Calculated properties

| Formula | Space group | System | Method | Total spin population on the Al atoms [electrons] | Total spin population on the O atoms [electrons] | Total spin population on the Zr atoms [electrons] |
|---|---|---|---|---|---|---|
| alpha-Al2O3 | R-3c | Zr on Al's site, charge 0, spin 1/2, about C1 symmetry | DD-PBE0 on HSE06 geometries | 0.03 | 0.26 | 0.71 |